DFT results

crystal; symmetry; case; functional; result; measured
Ge2InGaTe5; P3m1; +1% biaxial strain in the (0001) plane; rev-vdW-DF2; "lattice constant a 4.243 Å; lattice constant c 16.43 Å; density 6.274 g/cm³; mean distance to the nearest neighbour 2.900 Å; shortest distance from Ge to its first shell of neighbours 2.919 Å; longest distance from Ge to its first shell of neighbours 3.034 Å"; -
trigonal Ga3BP3Sb; P3m1; -; PET-OMat-S (machine-learned potential); "shear modulus (Hill average) 35.34 GPa; Young's modulus (Hill average) 91.41 GPa; elastic constant C11 112.4 GPa; elastic constant C12 45.15 GPa; elastic constant C13 46.52 GPa; elastic constant C33 175.4 GPa"; -
cubic Al3Te4; Fd-3m; on the lattice of Ga3Te4; DFT (PBE); density of states within about 0.4 eV of the Fermi level 0.293 states/eV per atom; -
monoclinic BiSbSe2I2; P21/m; -; GW (G0W0 from PBE); calculated band gap 1.85 eV; -
orthorhombic CaCuOS; Cmcm; -; DFT (PBE); "density 4.054 g/cm³; mean distance to the nearest neighbour 2.186 Å; lattice constant a 3.449 Å; lattice constant b 12.62 Å; lattice constant c 5.710 Å; mean distance from the Cu site to its 2 nearest neighbours 2.034 Å"; -
rhombohedral Ge3Si; R-3m; -; DFT (PBE); lowest optical phonon at the zone centre (negative if imaginary) 53.89 cm⁻¹; -
cubic Na; Im-3m; -; optB88-vdW; bulk modulus 10 GPa; bulk modulus = 6.4 GPa (bcc)
zinc-blende GaBi; F-43m; -2% biaxial strain in the (110) plane; DFT (r2SCAN); density of states within about 0.2 eV of the Fermi level 0.073 states/eV per atom; -